gaseous GaH2F⁺, doublet, rearranged, cation of: fluorodihydridogallium by ωB97X-D3(BJ) => highest Hirshfeld spin population among the hydrogen atoms 0.28, Hirshfeld spin population ρ_spin(F) 0.03
gaseous SiH3Cl⁻, doublet, anion of: chlorosilane by ωB97X-D3(BJ) (remark: the ion is at best metastable) => highest Hirshfeld spin population among the hydrogen atoms 0.11, Hirshfeld spin population ρ_spin(Cl) 0.19
gaseous SiH3(CF3)⁻, doublet, anion of: (trifluoromethyl)silane by ωB97X-D3(BJ) (remark: the ion is at best metastable) => highest Hirshfeld spin population among the hydrogen atoms 0.16, net spin population on the trifluoromethyl moiety from Hirshfeld partitioning 0.20
gaseous SnH3F⁻, doublet, anion of: fluorotrihydridotin by ωB97X-D3(BJ) => highest Hirshfeld spin population among the hydrogen atoms 0.18, Hirshfeld spin population ρ_spin(F) 0.13
gaseous SiH3Cl⁺, doublet, cation of: chlorosilane by ωB97X-D3(BJ) => highest Hirshfeld spin population among the hydrogen atoms 0.28, Hirshfeld spin population ρ_spin(Cl) 0.53